Calculated properties

PET-OMat-S (machine-learned potential) predicts that PtTaTe4 (C2/m, monoclinic) (remark: doubtful: it includes the strain energy of another functional's geometry) has an E_form of -0.22 eV/atom.
RPBE gives zinc-blende CSi (uniaxially strained by -2.4% along [001]) an elastic strain energy of 6.022 meV atom⁻¹ and a uniaxial stress (tension positive) of -7.300 GPa.